crystal  space group  case  theory  remark  result
an As dangling bond (backed by two Ga and one As) near the interface of Al2O3 on As-terminated GaAs(001)  -  1.6 Å into the GaAs from interface 2, the lower As-terminated (001) face of GaAs against Al2O3, total charge 0, reaction: As-H + H2O → As-OH + H2  r2SCAN+rVV10  one path at one site in one model; an end point may not be fully relaxed; the path dips below its start; not checked against measurements  initial-state energy relative to the isolated neutral passivated site and gas-phase H2O -0.81 eV
Si0.5Ge0.5(100) surface with OH bound to the Si atom and H to the Ge atom of each dimer, on alternating sides of the row  -  Si atom (in C3H9Si; bonded to 3 C, and to O of the surface) of reacted SiHMe3 (split into C3H10OSi (with OH from the slab, with no bond to the surface) and H (on Si)), surface concentration Γ = 0.82 nm⁻²  PBEsol ΔSCF on r2SCAN+rVV10 geometries  its lab check passed, but had no case like this; one random arrangement of the alloy; other products may be lower  Si 2p3/2 core ionization energy (relative to the vacuum level of the surface with no adsorbate, calibrated using one experimental peak) 105.10 eV; Si 2p3/2 chemical shift referenced to the substrate's own Si 2p3/2 line 1.33 eV
TaN  P-62m  He diffusing interstitially, along [001], the fastest diffusion direction  r2SCAN + harmonic transition-state theory  not checked against measurements; most of the impurity would be trapped at vacancies, so a measured diffusivity would be lower  log10 of the diffusion coefficient in m²/s at 100 °C -9.2; log10 of the diffusion coefficient in m²/s at 400 °C -8.1; log10 of the diffusion coefficient in m²/s at 800 °C -7.6; activation energy for diffusion from the Arrhenius slope at 400 °C 0.17 eV; log10 D_0 (D_0 in m²/s, T = 400 °C) -6.8
CaF2(111)  -  ligand transfer F* + TiCl4 → Cl* + TiFCl3, which hands Cl to a top Ca atom (originally bonded to 7 F), 1.52 nm² supercell  ωB97M-V//r2SCAN+rVV10  not checked against measurements  pre-reaction adsorption energy, negative for a bound state -1.08 eV; energy of reaction between the separated reactants and the separated products -0.44 eV; energy of the adsorbed products relative to the separated reactants, before desorption -1.51 eV; E_des(product) 1.06 eV
4-cation-layer (0001) free-standing slab of La2O3 in the hexagonal P-3m1 phase  -  peroxide-capped faces, 2 added O per face per 53 Å² cell, 2×2 periodicity, orientation indexed to a = 3.9 Å, b = 3.9 Å, c = 6.1 Å  HSE06 on r2SCAN+rVV10 geometries  not checked against measurements  surface energy per unit area (mean of both faces, relative to the crystal and free O2 at 0 K) 0.8 J m⁻²; ΔE vs. bulk hexagonal (P-3m1) plus isolated O2 at 0 K 314.1 meV per cation; energy change on O2 uptake by the bare film to form peroxide, per oxygen atom added (negative if favored) 0.048 eV; unsigned vacuum potential jump ΔV_vac between opposite faces 0.00 eV; IE shift vs. bare film (from bulk E_v, avg. of both faces) -0.16 eV
Ni(111) surface with an adatom  -  reaction Ni(PF3)3* + PF3(g) → Ni(PF3)4* at the added Ni atom (originally bonded to 3 Ni), 1.30 nm² supercell  rev-vdW-DF2//r2SCAN+rVV10  not checked against measurements; a state may be metastable  ligand uptake energy (negative = exothermic) 0.38 eV
non-crystalline In–Ga–Zn oxide with [In]:[Ga]:[Zn] = 2:1:1  -  O atom (bonded to 2 In and 2 Zn; 3.29 Å from the defect) at an O vacancy with one H 2.6 Å away (charge -1; as H on metal; the missing O was bonded to 2 In and 2 Zn; the metals nearest to the vacant site are Zn at 1.6 Å, In at 1.9 Å, In at 2.1 Å, Zn at 2.5 Å and Zn at 3.5 Å)  LAK on r2SCAN geometries  such values missed their lab check; a learned potential made the glass; metals trap two of the electrons, and in HSE06 such forms are almost never as stable as charge +1  ¹⁷O NMR quadrupolar coupling parameter C_Q 1.32 MHz
zinc-blende GaAs  F-43m  Li–Ga defect pair (Li_i–Ga_As), charge 0, Cs but nearly C3v symmetry, local vibrational mode: the 3rd highest of 4  PBEsol at r2SCAN's lattice  -  ω_harm (64-site cell, 1 k-point) 353 cm⁻¹
adsorbate-free Rh(111) surface  -  ordered monolayer of the phosphonic acid C12H11O3P (R-PO(OH)2 → RPO3H* + ½ H2, R = biphenyl-4-yl)  BEEF-vdW on rev-vdW-DF2 geometries  this kind of calculation missed its lab check  most stable coverage by energy per molecule (among 3.22, 4.02 and 4.6) 4.02 molecules/nm²
ordered Mg0.125Zn0.875Se  F-43m  Sb-for-Mg substitution (SbMg), chemically ordered alloy, elemental reservoirs (Δμ_i = 0 for all species)  hybrid DFT (HSE06)  not checked against measurements  ΔH_f (E_F = E_VBM + E_g/2) 3.96 eV; equilibrium charge state for a mid-gap Fermi level 1 e; ΔE_f(q = +3) with the Fermi energy at the VBM 2.08 eV; ΔE_f(q = +2) with the Fermi energy at the VBM 2.13 eV; ΔE_f(q = +1) with the Fermi energy at the VBM 2.71 eV; ΔE_f(q = 0) with the Fermi energy at the VBM 4.73 eV
bare β-Si3N4(0001)  -  reacted SiH2(NHtBu)2 (split into C8H19N2Si (on N and Si), H (on Si) and 2 × H (on N)), coverage 0.67 per nm²  r2SCAN on r2SCAN+rVV10 geometries  the surface is metastable, as it has a lower form; other products may be lower  ΔE_vac (adsorbate-covered minus adsorbate-free surface) -0.91 eV
cubic BAs  F-43m  C on As's site next to a vacancy of B, charge -1, C3v symmetry  RPBE at r2SCAN's lattice  the ground state's spin is unsure; another spin is lower in r2SCAN  average C–B bond length (3 bonds of the defect C, 64-site supercell, single k-point) 1.627 angstrom
substrate-free 1L-InSe with one adsorbed S atom  -  -  hybrid DFT (HSE06)  such sites, shapes and spins missed their lab check  spin magnetic moment per supercell, charge state -1 1 μB; d_NN(S–Se), q = -1 2.19 angstrom; Bader (QTAIM) charge of the S atom, q = -1 -0.62 e
cation-codoped polar orthorhombic Hf0.5Zr0.5O2 containing Zn (6.25% of cation sites) and W (6.25% of cation sites)  -  stress-free, one Hf14Zr14Zn2W2O64 SQS, monodomain, 1 = long axis, 3 = polarization direction with fluorite as the nonpolar reference  hybrid DFT (HSE06)  not checked against measurements  piezoelectric tensor component e33 -1.56 C m⁻²; piezoelectric tensor component e31 -2.90 C m⁻²; piezoelectric tensor component e32 -1.80 C m⁻²; piezoelectric tensor component e15 -0.46 C m⁻²; piezoelectric tensor component e24 0.54 C m⁻²
non-crystalline In–Ga–Zn oxide with [In]:[Ga]:[Zn] = 2:3:1  -  hydroxyl's O at interstitial H (charge +1)  r2SCAN with half a core hole  such values missed their lab check; a learned potential made the glass; some sites aren't minima in HSE06; some sites include a lasting rearrangement of the glass  onset energy E_onset of the O K absorption edge at 0.25 Mb (average of 34 site values, 1 eV broadening, calibrated against the measured ZnO peak) 533.76 eV; photon energy at which the O K-edge absorption cross-section rises to 0.25 Mb (lowest of 34 sites, 1 eV broadening, calibrated on the experimental ZnO peak) 532.84 eV; upper end of the range of oxygen K-edge onsets across 34 sites (defined at 0.25 Mb, 1 eV spectral broadening, energy axis calibrated with the measured ZnO peak) 535.07 eV; O K-edge onset std. dev. (1σ, 34 sites) 0.54 eV; onset energy E_onset of the O K absorption edge at 0.25 Mb (average of the 4 sites with a first coordination shell of 2 Ga, 1 eV broadening, calibrated against the measured ZnO peak) 534.32 eV; O K-edge absorption onset averaged over the 3 sites bonded to 2 In and 1 Zn (0.25 Mb threshold, 1 eV broadening, calibrated to the measured ZnO peak) 533.02 eV
ordered In0.25Al0.75As  P-43m  Pb-for-In substitution (PbIn), atomically ordered alloy  r2SCAN with HSE06 band edges  this method missed its lab check  most positive stable charge 1 e; lowest charge state that is stable -1 e
TiSi2  Fddd  self-supporting film (orientation (111), thickness 1.24 nm), axes labelled so that a is shortest and c longest, 20-layer slab, both surfaces Si-terminated, cut plane 0.28 Å above the next Si layer, 4.4 F atoms/nm² in an ordered overlayer on the upper surface  DFT (r2SCAN)  -  density of states at the Fermi energy per conductor atom 0.471 states/(eV atom)
perovskite SrZrO3 with 2 Y for Zr and 1 O vacancy in 8 formula units  -  lowest arrangement found, stress-free, space group Pm, pseudocubic axes a ≤ b ≤ c, single domain at 0 K and fixed strain  DFT (LDA)  the same calculation in r2SCAN+rVV10 missed its lab check; the cell is polar, so this may be a frozen ferroelectric's response  lowest eigenvalue of ε(0) 25.8; intermediate principal component of the diagonalized static dielectric tensor 28.4; max. principal static k-value 38.5
periclase (MgO)  -  Ga–Al defect pair (GaMg–AlMg), net charge 0 e  DFT (r2SCAN)  such values missed their lab check, which had only other elements  initial-state Mg 2p BE shift vs. the perfect crystal (avg. of 3 atoms, 3.9 Å from defect center) 0.01 eV; initial-state ΔBE(Mg 2p) vs. defect-free crystal (single atom at r = 4.5 Å from defect center) 0.01 eV; initial-state ΔBE(Mg 2p) vs. defect-free crystal (single atom at r = 5.4 Å from defect center) -0.37 eV
reaction MoH2Cp2* → MoH2(Cp)* + (Cp)* on Si-terminated tetragonal MoSi2(112) precovered with 19.4 Mo per nm²  -  supercell area of 1.65 nm²  rev-vdW-DF2  this method missed its lab check on clean surfaces' barriers; the surface itself rearranges; DFT didn't follow the whole path  E_TS relative to the gas-phase reactant -3.99 eV
Wulff shape of wurtzite (P63mc) ZnO  -  with water at a chemical potential of -1.0 eV from a free molecule's energy at 0 K, built from the faces (0001), (10-10), (11-20)  r2SCAN+rVV10  not checked against measurements  (10-10) surface area fraction 66 %; (0001) surface area fraction 28 %; (11-20) surface area fraction 6.0 %
wurtzite GaN  P63mc  Fe on Ga's site next to interstitial N, net spin 3 μB at charge +1 and 4 μB at charge 0, in a metastable form at charge +1  HISS  may be a broken-symmetry spin state; the carrier changes its orbital on the way; such barriers missed their lab check, and real ones can be far lower  ΔE_b for e⁻ capture (Marcus), initial charge state +1 0.73 eV; classical activation energy for hole capture at charge 0, from the CC diagram 0.61 eV; non-radiative hole-capture barrier by Marcus theory, starting from charge state 0 0.62 eV
zircon (ZrSiO4)  -  B-for-O substitution (BO)  hybrid DFT (HSE06)  -  minimum B–O interatomic distance in charge state +1 1.57 angstrom; boron displacement from the lattice site in the +1 charge state 1.30 angstrom; minimum B–Si interatomic distance in charge state -1 1.84 angstrom; boron displacement from the lattice site in the -1 charge state 0.16 angstrom; minimum B–Si interatomic distance in charge state -2 1.81 angstrom; boron displacement from the lattice site in the -2 charge state 0.11 angstrom
TiAlN2  I41/amd  Bi migration by the vacancy mechanism, an ordered alloy, on N's site, paired with a vacancy of N  RPBE on r2SCAN geometries  not checked against measurements  binding energy of the solute–vacancy pair (positive values mean binding) 1.10 eV